Formula, Symmetry, System, Theory, Remark, Result
TaMoCo3Ni3, Amm2, -, PET-OMat-S (machine-learned potential), -, lowest optical phonon at the zone centre (negative if imaginary) 109.2 cm⁻¹
ordered Au₃In₀.₅Al₀.₅, P4/mmm, -, hybrid DFT (HSE06), -, density of states within about 0.2 eV of the Fermi level 0.293 states/eV per atom
Ba1 Ni1 O2, P3₁21, -, DFT-PBEsol, -, magnetic moment 0.5 μB per atom
Pt1 U1, Cmcm, "+3.6% (001) biaxial strain, out-of-plane dimension fixed", DFT (LDA), doubtful: a label or description may not fit the structure that was computed, largest spin moment on one atom 0.942 μB
EuRh2, Fd-3m, -1.2% biaxial strain in the (001) plane, PBEsol+U, -, magnetic moment 2.2 μB per atom
Hf1 O6 Sr1 Ti2, P-6m2, -, DFT-PBEsol, -, density 5.744 g/cm³; mean distance to the nearest neighbour 2.064 Å; lattice constant a 3.554 Å; lattice constant c 12.10 Å; mean distance from the Ti site to its 6 nearest neighbours 2.204 Å
C₁₂H₈N₂O₄, P-1, under 4 GPa pressure, rVV10, doubtful, electron effective mass 1.19 electron masses
Al1 Cd2 Cu1 Te4, I-42m, -, AM05, -, formation energy -0.2 eV per atom
O1 Ta6, C2/m, -, DFT-PBEsol, -, density of states within about 0.4 eV of the Fermi level 0.654 states/eV per atom
Al1 Ce1 Mg3 Ni1, Cmcm, -, DFT-PBEsol, -, density of states within about 0.4 eV of the Fermi level 1.871 states/eV per atom; spin polarisation near the Fermi level 39.63 %; largest spin moment on one atom 0.600 μB
CsPbBr3, Cmcm, -1% uniaxial strain along [100], N12, -, "energy relative to the unstrained cell 0.337 meV/atom; uniaxial stress, positive in tension -0.212 GPa"
Cd2 Hg1 S2 Te1, Cm, under 2 GPa pressure, hybrid DFT (HSE06), -, calculated band gap 1.0 eV
Ir1 Ru1 Sc4, I422, under 4 GPa pressure, PET-OMat-S (machine-learned potential), -, elastic constant C44 16.48 GPa; Poisson's ratio (Hill average) 0.381; longitudinal speed of sound in a polycrystal 4.724 km/s; transverse speed of sound in a polycrystal 2.074 km/s; elastic Debye temperature 259.5 K
C4H10N2O4, Pccn, -2% biaxial strain in the (010) plane, r²SCAN+D3(BJ), -, electron effective mass 3.18 electron masses
Al7 As7 In1 P1, Cm, under 4 GPa pressure, DFT (r2SCAN), -, hole mass (harmonic mean over directions) 0.318 m_e
Mg2Cu3Ge, P63/mmc, -, DFT (r2SCAN), -, density of states within about 0.4 eV of the Fermi level 0.219 states/eV per atom
Fe2Co2Pt4Ni5, Cm, -, DFT-PBEsol, -, formation energy -0.1 eV per atom
Au3 Cr1, Pm-3m, -, PET-OMat-S (machine-learned potential), -, volume 17 Å³ per atom
TiReSe4, P2/m, -, r²SCAN+rVV10, -, formation energy -0.7 eV per atom
Zr5SnN8, F-43m, -, DFT-PBEsol, -, formation energy -1.3 eV per atom
B4 N3 P1, Amm2, -, GFN1-xTB (tight binding), -, volume 7 Å³ per atom
P1 Sc4 Se3, I4/mmm, -, DFT (r2SCAN), -, elastic constant C33 168.2 GPa; elastic constant C44 39.25 GPa; Poisson's ratio (Hill average) 0.247; longitudinal speed of sound in a polycrystal 5.879 km/s; transverse speed of sound in a polycrystal 3.406 km/s; elastic Debye temperature 414.6 K
B1 Mg3 N3, P4/mmm, +0.5% axial strain in the [001] direction, MS1, -, "energy relative to the unstrained cell 0.162 meV/atom; uniaxial stress, positive in tension 1.322 GPa"
scheelite-type SrWO₄, -, +3% axial strain in the [110] direction, DFT (r2SCAN), -, volume 15 Å³ per atom
Ta3NiGe2Si2, Pmm2, -, MACE-MPA-0 (machine-learned potential), doubtful: it relaxed to a cell whose proportions differ from the given one's by over 8%, bulk modulus 171 GPa
Hf2 Sn1, P6₃/mmc, -, hybrid DFT (HSE06), -, formation energy -0.3 eV per atom
Al2 As1 In3 N2 P2, Pm, -, SG4, -, formation energy -0.1 eV per atom
O1 Sn1, Cmce, -, HSE06+D3, doubtful, hole mass (harmonic mean over directions) 0.724 m_e
Al6 Ni1 Ti1, C2, -, hybrid DFT (HSE06), doubtful: it includes the strain energy of another functional's geometry, energy relative to the C2/m order with 50% unlike pairs -18.75 meV/atom
Al1 Co1 Ir6, P4/mmm, -, DFT-PBEsol, -, formation energy -0.2 eV per atom
NiTa2Se6, C2/m, -, DFT-PBEsol, doubtful: it includes the strain energy of another functional's geometry, formation energy -0.6 eV per atom
F6 Ga1 K2 Li1, Fm-3m, under 10 GPa pressure, DFT (LDA), -, calculated band gap 7.0 eV